Computed values

Calculations on C substituting for Ge (C_Ge) (site 1 of 2) in SnGeTe2 (R3m, rhombohedral) (substituted fraction x = 1/8) with HSE06@PBE yield a theoretical widest DOS gap near the Fermi level EF of 0.336 eV and a theoretical energy gap between occupied and unoccupied states of 0.336 eV.
Calculations on Ag2NiSn (Pmn21) with PBEsol yield a lowest zone-center optical phonon frequency (negative if imaginary) of 69.78 1/cm.
Calculations on PtPdGeSi (P21/m) with PBEsol yield a theoretical band-gap energy of 0.00 eV.
With PBEsol, we obtain for ScNb2VB4 (Amm2, orthorhombic) a DOS within ~0.2 eV of EF of 0.470 states/eV per atom.
With HSE06@PBE, we obtain for a 2D form of Cd2I3Cl (R-3m, rhombohedral) (thickness of 2 layers) a theoretical band-gap energy of 2.96 eV.
Calculations on a (101)-cut slab of RuNiSi4 (approximately 13 Å thick, {111} in cubic notation, with aluminum replacing the outermost silicon) with LDA yield a DOS within ~0.2 eV of EF of 0.429 states/eV per atom.
As measured, SiO2 (P3121) has a formation enthalpy of -910.94 kJ/mol, or -3.1471 eV/atom (alpha, 298 K). With PBE, we obtain for α-quartz silica an E_f of -2.69 eV/atom.
With PBEsol, we obtain for the (11-20) surface of Na5Cl4Br (R-3m) (4.0 Å film) a surface formation energy of 0.29 J/m2.
Calculations on SnSi4C5 (P3m1, trigonal) with PBE yield a theoretical widest DOS gap near the Fermi level EF of 0.814 eV and a theoretical energy gap between occupied and unoccupied states of 0.814 eV.
With PBEsol, we obtain for a neutral In vacancy (V_In) in InGaCdO4 (R3m, rhombohedral) (calculated in a cell of 28 atoms) a mean radial displacement of the defect's first coordination shell (positive outward) of 0.223 Å and a largest displacement of a host atom of 0.323 Å.
Calculations on InGa2SbAs2 (P3m1, trigonal) with PBE yield a mean atomic volume of 27.8 Å^3/atom.
With r2SCAN, we obtain for the (110) surface of half-Heusler NbRuSb (F-43m) (4.4 Å film) a VBM depth below vacuum of 4.14 eV.
Calculations on In4Sb3As (I-42m, tetragonal) with RPBE+D3 yield a DOS within ~0.4 eV of EF of 0.447 states/eV per atom.
Calculations on the (100) surface of MoAs2 (C2/m) (7.9 Å film) with r2SCAN (remark: doubtful: it includes the strain energy of another functional's geometry) yield a surface formation energy of 1.22 J/m2.
Measurements on the (111) surface of Fe (Im-3m) find a work function of 4.81 eV (bcc, single crystal, (111) face, photoemission). Calculations on the bcc iron(111) surface (film 5.7 angstroms in thickness) with PBEsol yield a vacuum work function of 4.03 eV.
With PBE, we obtain for a neutral Mg vacancy (site 1 of 3) in Mg3Zn4O7 (R3m) (42-atom cell) a theoretical widest DOS gap near the Fermi level EF of 1.216 eV and a theoretical energy gap between occupied and unoccupied states of 0.000 eV.
Calculations on a neutral Nb vacancy (V_Nb) in niobium monocarbide (F-43m, cubic) (supercell of 32 atoms, under carbon-rich conditions) with PBE yield a ΔEf of 4.25 eV.
With MACE-MPA-0 (machine-learned potential), we obtain for a neutral Ir-on-Ru antisite defect (Ir_Ru) in RuIr (P4/mmm, tetragonal) (supercell of 32 atoms, under iridium-rich conditions) a ΔEf of -0.10 eV.
With r2SCAN, we obtain for the Al5PAs3Sb(010) surface (Cm, monoclinic) (film 4.1 angstroms in thickness) a mean nearest-neighbour (NN) spacing of 2.374 Å, a height difference between the highest and lowest nuclei in the film of 3.392 Å and a separation of the closest pair of atoms of 2.281 Å.
Calculations on hafnium ditelluride (P-3m1, trigonal) (-2% biaxial strain in the (0001) plane) with PBE+D3(BJ) yield a DOS within ~0.4 eV of EF of 0.307 states/eV per atom.
Calculations on a neutral Ru vacancy (V_Ru) in NbRuCuAl (Pmmm, orthorhombic) (32-atom cell, chemical potentials of the pure elements) with PBEsol yield a ΔEf of 1.76 eV.
Calculations on the Cs2PtCl3I3(11-20) surface (R3m, rhombohedral) (film 16.1 angstroms in thickness) with PBEsol (remark: doubtful: it includes the strain energy of another functional's geometry) yield a surface formation energy of 0.11 J/m2.
With PET-MAD-S 1.6 (machine-learned potential), we obtain for the In2AlAs3(100) surface (I-4m2, tetragonal) (film 6.4 angstroms in thickness) a surface formation energy of 0.71 J/m2.
Calculations on the (010) surface of C54 TiSi2 (Fddd) (6.1 Å film) with PBEsol yield a mean nearest-neighbour (NN) spacing of 2.502 Å, a height difference between the highest and lowest nuclei in the film of 5.148 Å and a separation of the closest pair of atoms of 2.473 Å.